Simulation summary

Within r²SCAN+SOC, holes in Cs(NH3)NH2 (Pnma) (remark: The holes are so heavy that they may hop rather than move in bands, which the calculation assumes) is found to have a S (600 K, doping 1e+18 cm⁻³) of 824 μV/K, a S (600 K, doping 1e+19 cm⁻³) of 625 μV/K, a S (600 K, doping 1e+20 cm⁻³) of 427 μV/K and a S (600 K, doping 1e+21 cm⁻³) of 226 μV/K. Within HSE06+SOC, electrons as charge carriers in WBi₂O₆ (P4₂/mnm) is found to have a S (600 K, doping 1e+18 cm⁻³) of -576 μV/K, a S (600 K, doping 1e+19 cm⁻³) of -379 μV/K, a S (600 K, doping 1e+20 cm⁻³) of -193 μV/K and a S (600 K, doping 1e+21 cm⁻³) of -73 μV/K. Within HSE06+SOC, electrons as charge carriers in C₂H₃AgN₄ (C2/c) is found to have a S (600 K, doping 1e+18 cm⁻³) of -647 μV/K, a S (600 K, doping 1e+19 cm⁻³) of -449 μV/K, a S (600 K, doping 1e+20 cm⁻³) of -255 μV/K and a S (600 K, doping 1e+21 cm⁻³) of -85 μV/K. Electrons as charge carriers in La₂TeS₂ (P3̄m1) was studied in HSE06+SOC, where its S (600 K, doping 1e+18 cm⁻³) equals -571 μV/K, its S (600 K, doping 1e+19 cm⁻³) equals -374 μV/K, its S (600 K, doping 1e+20 cm⁻³) equals -188 μV/K and its S (600 K, doping 1e+21 cm⁻³) equals -74 μV/K. Within r²SCAN+SOC, electrons as charge carriers in ordered Mg₀.₅Zn₀.₅Se (R3m) is found to have a S (600 K, doping 1e+18 cm⁻³) of -354 μV/K, a S (600 K, doping 1e+19 cm⁻³) of -170 μV/K and a S (600 K, doping 1e+20 cm⁻³) of -53 μV/K. Hole transport in Ni₂TiMgSb₂ (I4̄2d) was studied in r²SCAN+SOC (remark: The undoped crystal's own electrons and holes change the coefficient by 10 μV/K or more up to 10¹⁹ per cm³ at 600 K and up to 10²⁰ at 900 K, and the second set's often at heavier doping and lower temperature too. Those values hang on the gap, and on giving electrons and holes the same relaxation time. HSE06 gives these bands a gap of 0.54 eV), where its S (600 K, doping 1e+18 cm⁻³) equals 175 μV/K, its S (600 K, doping 1e+19 cm⁻³) equals 418 μV/K, its S (600 K, doping 1e+20 cm⁻³) equals 274 μV/K and its S (600 K, doping 1e+21 cm⁻³) equals 126 μV/K. Hole transport in CdPo (F4̄3m) was studied in HSE06+SOC, where its S (600 K, doping 1e+18 cm⁻³) equals -45 μV/K, its S (600 K, doping 1e+19 cm⁻³) equals 53 μV/K and its S (600 K, doping 1e+20 cm⁻³) equals 136 μV/K. Within HSE06+SOC, hole transport in Li₅NBr₂ (Immm) (remark: The holes are so heavy that they may hop rather than move in bands, which the calculation assumes) is found to have a S (600 K, doping 1e+18 cm⁻³) of 870 μV/K, a S (600 K, doping 1e+19 cm⁻³) of 672 μV/K, a S (600 K, doping 1e+20 cm⁻³) of 473 μV/K and a S (600 K, doping 1e+21 cm⁻³) of 275 μV/K. Electrons as charge carriers in Ag₆SiO₈S (I4₁/amd) was studied in r²SCAN+SOC (remark: The undoped crystal's own electrons and holes change the coefficient by 10 μV/K or more up to 10¹⁹ per cm³ at 300 K, up to 10²⁰ at 600 K and up to 10²⁰ at 900 K, and the second set's often at heavier doping and lower temperature too. Those values hang on the gap, and on giving electrons and holes the same relaxation time. r2SCAN usually makes a gap too narrow. HSE06 gives these bands a gap of 0.90 eV), where its S (600 K, doping 1e+18 cm⁻³) equals -79 μV/K, its S (600 K, doping 1e+19 cm⁻³) equals -105 μV/K, its S (600 K, doping 1e+20 cm⁻³) equals -142 μV/K and its S (600 K, doping 1e+21 cm⁻³) equals -45 μV/K. Hole transport in BiYCaSe₄ (P2/m) was studied in HSE06+SOC, where its S (600 K, doping 1e+18 cm⁻³) equals 645 μV/K, its S (600 K, doping 1e+19 cm⁻³) equals 450 μV/K, its S (600 K, doping 1e+20 cm⁻³) equals 273 μV/K and its S (600 K, doping 1e+21 cm⁻³) equals 121 μV/K. Within HSE06+SOC, electrons in MgSO4·5H2O (P-1) is found to have a S (600 K, doping 1e+18 cm⁻³) of -498 μV/K, a S (600 K, doping 1e+19 cm⁻³) of -302 μV/K and a S (600 K, doping 1e+20 cm⁻³) of -128 μV/K. Hole transport in Bi₂Ba₂O₇ (Imma) was studied in r²SCAN+SOC (remark: The undoped crystal's own electrons and holes change the coefficient by 10 μV/K or more up to 10¹⁸ per cm³ at 600 K and up to 10²⁰ at 900 K, and the second set's often at heavier doping and lower temperature too. Those values, of which some even have their sign reversed, hang on the gap, and on giving electrons and holes the same relaxation time. r2SCAN usually makes a gap too narrow. HSE06 gives these bands a gap of 1.47 eV), where its S (600 K, doping 1e+18 cm⁻³) equals 354 μV/K, its S (600 K, doping 1e+19 cm⁻³) equals 536 μV/K, its S (600 K, doping 1e+20 cm⁻³) equals 343 μV/K and its S (600 K, doping 1e+21 cm⁻³) equals 145 μV/K. Within HSE06+SOC, electrons as charge carriers in wurtz-stannite SnCdAg₂S₄ is found to have a S (600 K, doping 1e+18 cm⁻³) of -362 μV/K, a S (600 K, doping 1e+19 cm⁻³) of -178 μV/K and a S (600 K, doping 1e+20 cm⁻³) of -57 μV/K. Within r²SCAN+SOC, hole transport in ordered CuGaSe₀.₅S₁.₅ (C2) (remark: The undoped crystal's own electrons and holes change the coefficient by 10 μV/K or more up to 10¹⁸ per cm³ at 900 K, and the second set's often at heavier doping and lower temperature too. Those values hang on the gap, and on giving electrons and holes the same relaxation time. r2SCAN usually makes a gap too narrow. HSE06 gives these bands a gap of 1.93 eV) is found to have a S (600 K, doping 1e+18 cm⁻³) of 653 μV/K, a S (600 K, doping 1e+19 cm⁻³) of 457 μV/K, a S (600 K, doping 1e+20 cm⁻³) of 273 μV/K and a S (600 K, doping 1e+21 cm⁻³) of 134 μV/K. Electrons as charge carriers in Cd₂OS (Cmc2₁) was studied in HSE06+SOC, where its S (600 K, doping 1e+18 cm⁻³) equals -346 μV/K, its S (600 K, doping 1e+19 cm⁻³) equals -164 μV/K and its S (600 K, doping 1e+20 cm⁻³) equals -51 μV/K. Within HSE06+SOC, electrons as charge carriers in C₄H₈Cl₂GeO₂ (C2/c) is found to have a S (600 K, doping 1e+18 cm⁻³) of -709 μV/K, a S (600 K, doping 1e+19 cm⁻³) of -511 μV/K, a S (600 K, doping 1e+20 cm⁻³) of -315 μV/K and a S (600 K, doping 1e+21 cm⁻³) of -133 μV/K. Electrons as charge carriers in MgCa₂O₃ (P3̄m1) was studied in r²SCAN+SOC, where its S (600 K, doping 1e+18 cm⁻³) equals -649 μV/K, its S (600 K, doping 1e+19 cm⁻³) equals -451 μV/K, its S (600 K, doping 1e+20 cm⁻³) equals -258 μV/K and its S (600 K, doping 1e+21 cm⁻³) equals -97 μV/K. Hole transport in Ta₃LuO₉ (P2₁/m) was studied in HSE06+SOC, where its S (600 K, doping 1e+18 cm⁻³) equals 803 μV/K, its S (600 K, doping 1e+19 cm⁻³) equals 605 μV/K, its S (600 K, doping 1e+20 cm⁻³) equals 407 μV/K and its S (600 K, doping 1e+21 cm⁻³) equals 211 μV/K. Within r²SCAN+SOC, electrons in LaP5 (P21/m) (remark: The undoped crystal's own electrons and holes change the coefficient by 10 μV/K or more up to 10¹⁸ per cm³ at 300 K, up to 10¹⁹ at 600 K and up to 10²⁰ at 900 K, and the second set's often at heavier doping and lower temperature too. Those values hang on the gap, and on giving electrons and holes the same relaxation time. r2SCAN usually makes a gap too narrow. HSE06 gives these bands a gap of 0.61 eV) is found to have a S (600 K, doping 1e+18 cm⁻³) of -81 μV/K, a S (600 K, doping 1e+19 cm⁻³) of -282 μV/K, a S (600 K, doping 1e+20 cm⁻³) of -224 μV/K and a S (600 K, doping 1e+21 cm⁻³) of -62 μV/K. Within r²SCAN+SOC, electrons as charge carriers in ordered Hg₀.₅Zn₀.₅Se₀.₅S₀.₅ (R3m) (remark: The undoped crystal's own electrons and holes change the coefficient by 10 μV/K or more up to 10¹⁸ per cm³ at 900 K, and the second set's often at heavier doping and lower temperature too. Those values hang on the gap, and on giving electrons and holes the same relaxation time. r2SCAN usually makes a gap too narrow. HSE06 gives these bands a gap of 1.18 eV) is found to have a S (600 K, doping 1e+18 cm⁻³) of -269 μV/K and a S (600 K, doping 1e+19 cm⁻³) of -112 μV/K. Within HSE06+SOC, hole transport in GaCuS₂ (Pmn2₁) is found to have a S (600 K, doping 1e+18 cm⁻³) of 586 μV/K, a S (600 K, doping 1e+19 cm⁻³) of 390 μV/K, a S (600 K, doping 1e+20 cm⁻³) of 196 μV/K and a S (600 K, doping 1e+21 cm⁻³) of 40 μV/K. Electrons as charge carriers in luzonite-type In₀.₂₅Ga₀.₇₅N was studied in HSE06+SOC, where its S (600 K, doping 1e+18 cm⁻³) equals -352 μV/K, its S (600 K, doping 1e+19 cm⁻³) equals -169 μV/K and its S (600 K, doping 1e+20 cm⁻³) equals -52 μV/K. Hole transport in Be₃ZnTe₄ (P4̄3m) was studied in HSE06+SOC, where its S (600 K, doping 1e+18 cm⁻³) equals 542 μV/K, its S (600 K, doping 1e+19 cm⁻³) equals 345 μV/K, its S (600 K, doping 1e+20 cm⁻³) equals 164 μV/K and its S (600 K, doping 1e+21 cm⁻³) equals 54 μV/K. Within r²SCAN+SOC, hole transport in CaSr₈P₆ (R3̄) (remark: The undoped crystal's own electrons and holes change the coefficient by 10 μV/K or more up to 10¹⁸ per cm³ at 900 K, and the second set's often at heavier doping and lower temperature too. Those values hang on the gap, and on giving electrons and holes the same relaxation time. r2SCAN usually makes a gap too narrow. HSE06 gives these bands a gap of 1.23 eV) is found to have a S (600 K, doping 1e+18 cm⁻³) of 551 μV/K, a S (600 K, doping 1e+19 cm⁻³) of 355 μV/K, a S (600 K, doping 1e+20 cm⁻³) of 172 μV/K and a S (600 K, doping 1e+21 cm⁻³) of 46 μV/K. Electrons as charge carriers in ZnSrCl₄ (I4₁/a) was studied in HSE06+SOC, where its S (600 K, doping 1e+18 cm⁻³) equals -475 μV/K, its S (600 K, doping 1e+19 cm⁻³) equals -281 μV/K, its S (600 K, doping 1e+20 cm⁻³) equals -130 μV/K and its S (600 K, doping 1e+21 cm⁻³) equals -83 μV/K. Holes in Mg4V2O9 (P-3c1) was studied in HSE06+SOC, where its S (600 K, doping 1e+18 cm⁻³) equals 766 μV/K, its S (600 K, doping 1e+19 cm⁻³) equals 568 μV/K, its S (600 K, doping 1e+20 cm⁻³) equals 371 μV/K and its S (600 K, doping 1e+21 cm⁻³) equals 182 μV/K. Electrons as charge carriers in MgLaBaSbO₆ (F4̄3m) was studied in HSE06+SOC, where its S (600 K, doping 1e+18 cm⁻³) equals -605 μV/K, its S (600 K, doping 1e+19 cm⁻³) equals -409 μV/K, its S (600 K, doping 1e+20 cm⁻³) equals -223 μV/K and its S (600 K, doping 1e+21 cm⁻³) equals -62 μV/K. Hole transport in GaIrTiMg (F4̄3m) was studied in HSE06+SOC, where its S (600 K, doping 1e+18 cm⁻³) equals 706 μV/K, its S (600 K, doping 1e+19 cm⁻³) equals 508 μV/K, its S (600 K, doping 1e+20 cm⁻³) equals 316 μV/K and its S (600 K, doping 1e+21 cm⁻³) equals 161 μV/K. Within r²SCAN+SOC, electrons in ErCuPb (P63mc) (remark: The undoped crystal's own electrons and holes change the coefficient by 10 μV/K or more up to 10²¹ per cm³ at 300 K, up to 10²¹ at 600 K and up to 10²¹ at 900 K, and the second set's often at heavier doping and lower temperature too. Those values hang on the overlap, and on giving electrons and holes the same relaxation time. r2SCAN can close a real gap. In the DFT code and without spin-orbit coupling, HSE06 gives these bands no gap) is found to have a S (600 K, doping 1e+18 cm⁻³) of -26 μV/K, a S (600 K, doping 1e+19 cm⁻³) of -26 μV/K, a S (600 K, doping 1e+20 cm⁻³) of -27 μV/K and a S (600 K, doping 1e+21 cm⁻³) of -27 μV/K. Electrons in SnHPO3 (Cc) was studied in r²SCAN+SOC, where its S (600 K, doping 1e+18 cm⁻³) equals -750 μV/K, its S (600 K, doping 1e+19 cm⁻³) equals -552 μV/K, its S (600 K, doping 1e+20 cm⁻³) equals -355 μV/K and its S (600 K, doping 1e+21 cm⁻³) equals -167 μV/K. Within HSE06+SOC, electrons as charge carriers in ordered Sr₀.₈Ca₀.₂S (I4/mmm) is found to have a S (600 K, doping 1e+18 cm⁻³) of -578 μV/K, a S (600 K, doping 1e+19 cm⁻³) of -381 μV/K, a S (600 K, doping 1e+20 cm⁻³) of -190 μV/K and a S (600 K, doping 1e+21 cm⁻³) of -56 μV/K. Hole transport in ordered Sr₀.₂₅Ca₀.₇₅O (Pm3̄m) was studied in HSE06+SOC, where its S (600 K, doping 1e+18 cm⁻³) equals 785 μV/K, its S (600 K, doping 1e+19 cm⁻³) equals 587 μV/K, its S (600 K, doping 1e+20 cm⁻³) equals 392 μV/K and its S (600 K, doping 1e+21 cm⁻³) equals 210 μV/K.